r²SCAN on HSE06 geometries predicts that a pair made of a Sr-on-Hf substitution and a F-on-O substitution (Sr$_{\mathrm{Hf}}$–F$_{\mathrm{O}}$) in ferroelectric orthorhombic hafnia (charge 0, spin 1/2, on the O site with 3 Hf at a mean 2.10 Å, about C1 symmetry, nucleus: F with 2 Hf at 2.09 to 2.18 Å and 1 Sr at 2.44 Å, part of the defect, 3.4 Å from the atom with the most spin) (remark: this charge is never the stable one; the electron may be partly the host's own) has a net spin on the atom (in its Voronoi cell) of 0.000 electrons.